First-principles data

Formula; Space group; System; Method; Remark; Result
I4/mcm Pt3Ge(101) on Pm-3m BaSnO3(100); -; -; r²SCAN+rVV10; -; "shortest distance across 1.87 Å; interface dipole 0.822 eV"
hexagonal BN(0001) on a Bi2TeO6(111) substrate; -; -; r²SCAN+rVV10 with HSE06 band edges; -; "valence offset (film less substrate) 1.26 eV; conduction offset (film less substrate) 3.81 eV"
P42/nmc HfO2(001) on Pm-3m SrTiO3(100); -; -; r²SCAN+rVV10; -; "work of separation 1.50 J/m²; shortest distance across 1.94 Å; interface dipole 0.951 eV"
Ir2GaAl; P4/mmm; (110) surface; PBEsol; -; work function 5.09 eV
4H-SiC covered by a-Al0.6Zr0.4O1.7; -; -; r²SCAN with hybrid band edges; a learned potential made the glass; hole barrier 2.34 eV
R-3c Cr2O3(01-12) on R-3c Ga2O3(01-12), fit 2; -; -; r²SCAN+rVV10 with HSE06 band edges; -; "valence offset (film less substrate) 0.782 eV; conduction offset (film less substrate) 0.692 eV"
junction between β-Ga2O3 and β-In0.5Al1.5O3 on a (010) β-Ga2O3 substrate; -; -; a dielectric-dependent hybrid + SOC; this method failed a lab check: barrier for holes; hole barrier from the first layer into the second 0.225 eV
Al2ZrSi; No. 119; -; the RPA on formation and cohesion (on r²SCAN's orbitals); -; cohesive energy by the RPA 4.67 eV per atom
junction between β-Ga1.75In0.25O3 and β-Ga0.75Al1.25O3 on a (010) β-Al0.25Ga1.75O3 substrate; -; -; a dielectric-dependent hybrid + SOC; -; "electron barrier from the first layer into the second 1.54 eV; calculated first layer's gap 4.88 eV; calculated second layer's gap 6.45 eV"
tetragonal YSi2(001)/Sr2Ta2O7(010); -; -; r²SCAN+rVV10 with HSE06 band edges; this method failed a lab check: a barrier's change between two metals on one substrate; "electron barrier 0.0830 eV; hole barrier 4.27 eV"
SrO(100) on a tetragonal PbTiO3(100) substrate; -; -; r²SCAN+rVV10 with HSE06 band edges; -; "valence offset (film less substrate) -0.587 eV; conduction offset (film less substrate) 1.33 eV"
Ta2N(10-10)/In2O3(100); -; -; r²SCAN+rVV10 with HSE06 band edges; this method failed a lab check: a barrier's change between two metals on one substrate; "electron barrier -0.688 eV; hole barrier 3.29 eV"